Simulation summary

According to r2SCAN, the C54 TiSi2(001) / CsCl-type IrAl(110) junction (listed from the bottom up, matched at 5:8 surface cells, strained by up to 1.2%, each crystal's close-packed rows turned from the last one's by 23°, with a the shortest axis and c the longest) (remark: an idealized interface) has a net Bader charge per area of the lower TiSi2 of 3.6 e/nm² and a net Bader charge per area of the upper IrAl of -3.6 e/nm².
At the r2SCAN level, the C54 TiSi2(001) / 4 atomic planes of hcp Ru(0001) / C54 TiSi2(001) junction (listed from the bottom up, matched at 1:3:1 surface cells, strained by up to 1.4%, close-packed rows parallel, with a the shortest axis and c the longest) (remark: an idealized interface) shows a net Bader charge per area of the lower TiSi2 of 5.2 e/nm², a net Bader charge per area of the Ru of -10.5 e/nm² and a net Bader charge per area of the upper TiSi2 of 5.2 e/nm².
According to r2SCAN, the C54 TiSi2(001) / 7 atomic planes of N-terminated rock-salt TiN(111) / hcp Ru(0001) junction (bottom crystal first, 3:7:9 matched surface cells, up to 2.7% strain, close-packed rows rotated 18° in the second crystal and 19° from those in the third, indexed with a < b < c) (remark: an idealized interface) has a net Bader charge per area of the lower TiSi2 of 10.6 e/nm², a net Bader charge per area of the TiN of -15.0 e/nm² and a net Bader charge per area of the upper Ru of 4.4 e/nm².
According to r2SCAN, the C54 TiSi2(001) / 3 atomic planes of Ta-terminated rock-salt TaN(111) / bcc Mo(110) junction (bottom crystal first, 6:14:16 matched surface cells, up to 2.5% strain, close-packed rows rotated 18° in the second crystal and 0° from those in the third, indexed with a < b < c) (remark: an idealized interface) has a net Bader charge per area of the lower TiSi2 of -2.1 e/nm², a net Bader charge per area of the TaN of 4.2 e/nm² and a net Bader charge per area of the upper Mo of -2.1 e/nm².
At the r2SCAN level, the C54 TiSi2(001) / 7 atomic planes of N-terminated rock-salt TaN(111) / C54 TiSi2(001) junction (bottom crystal first, 3:7:3 matched surface cells, up to 0.4% strain, close-packed rows rotated 18° in the second crystal and 18° from those in the third, indexed with a < b < c) (remark: an idealized interface) shows a net Bader charge per area of the lower TiSi2 of 9.1 e/nm², a net Bader charge per area of the TaN of -18.2 e/nm² and a net Bader charge per area of the upper TiSi2 of 9.1 e/nm².